Calculated properties

compound & space group & case & functional & remark & result & measured \\
\hline
CaMg$_2$Sb$_2$ & P$\bar{3}$m1, no. 164 & -1.5% equibiaxial strain in (0001) & DFT (LDA) & - & harmonic average of the effective mass of holes over crystal directions 0.212 m_e; total energy per atom referenced to zero strain 4.313 meV per atom; mean in-plane normal stress in the tension-positive convention -1.731 GPa & - \\
Ti2CN & P4/mmm & on the lattice of Zr2CN & DFT-r2SCAN & - & density of states within about 0.2 eV of the Fermi energy 0.431 states/eV per atom; average Fermi velocity 4.799 10⁵ m/s & - \\
Rb4BrF3 & Pm-3m & - & DFT-PBE & - & isotropic shear modulus μ (Hill approximation) 9.81 GPa; modulus of elasticity (Hill average) 24.90 GPa; Poisson's ratio (Voigt–Reuss–Hill average) 0.269; longitudinal wave speed c$_L$ in a polycrystal 3.079 km/s; polycrystalline transverse sound velocity 1.731 km/s; θ$_D$ from the mean sound velocity 183.9 K & - \\
kotulskite (PdTe) & P63/mmc & +0.75% biaxial strain in the (0001) plane & PET-MAD-S 1.6 (machine-learned potential) & - & total energy per atom referenced to zero strain 1.036 meV per atom; mean in-plane normal stress in the tension-positive convention 1.022 GPa & - \\
Li4BrCl3 & Pm-3m & - & LAK & - & volume per atom 17.8 Å3/atom & - \\
CdZn$_2$Te$_3$ & I$\bar{4}$m2, no. 119 & - & DFT-PBEsol & without LO-TO splitting & ω$_{max}$(Γ) 185 1/cm & - \\
antifluorite Rb$_2$S & - & +2.4% equibiaxial strain in (110) & DFT-PBEsol & - & lowest q = 0 optical phonon frequency ν$_{opt}$ (minus sign if imaginary) 77.83 1/cm & - \\
TiAgGa$_2$ & P4/mmm, no. 123 & - & PET-OMAD-S (machine-learned potential) & - & bulk elastic modulus 107 GPa & - \\
wurtzite CdSe & P6$_3$mc, no. 186 & 2 GPa & GLLB-SC & - & m$_e$* 0.10 m_e & CdSe (wurtzite, P63mc) at ambient pressure: electron mass 0.13 m_e (300 K) \\
L12 PdPt$_3$ & - & - & PET-OMAD-S (machine-learned potential) & - & volume per atom 14.8 Å3/atom & - \\
Al$_2$PSb & P3m1, no. 156 & - & DFT-PBEsol & - & lattice parameter along the a axis 4.095 Å; unit cell dimension c 6.772 Å; density ρ 3.490 g cm⁻³; mean nearest-neighbour distance 2.452 Å; shortest Al–neighbor distance in the first coordination shell 2.379 Å; maximum first-shell Al–neighbour separation r$_{max}$ 2.663 Å & - \\
Ta$_2$NbN$_3$ & R32, no. 155 & +1.2% equibiaxial strain in (0001) & DFT-HSE06 & - & calculated bandgap 0.00 eV & - \\